1. trigonal Ge2Al2Te5 (P-3m1, trigonal): PW91 (remark: doubtful) density of states within about 0.2 eV of the Fermi energy 0.127 states/eV per atom
2. orthorhombic WRu3 (Pmmm, orthorhombic): DFT-PBEsol density of states within about 0.2 eV of the Fermi energy 0.947 states/eV per atom, avg. Fermi velocity vF 4.170 10⁵ m/s, Voigt–Reuss–Hill shear modulus 168.9 GPa, E_VRH 434.3 GPa, VRH Poisson's ratio 0.285, speed of sound (longitudinal, polycrystalline) 6.235 km s⁻¹
3. GeSiCSn (R3m), -3% biaxial strain in the (0001) plane: PBE+D3(BJ) density of states within about 0.2 eV of the Fermi energy 0.088 states/eV per atom
4. L10 NiFe (P4/mmm, tetragonal), initial space group Cmmm: DFT (LDA) density of states within about 0.2 eV of the Fermi energy 0.608 states/eV per atom, spin polarisation of the electronic states near the Fermi level -44.84 %, largest local magnetic moment (spin contribution) 2.689 Bohr magnetons [measured: Fe0.5Ni0.5 (alloy, Fm-3m): ordered moment 2.6 μB (for Fe, neutron diffraction and magnetometry)]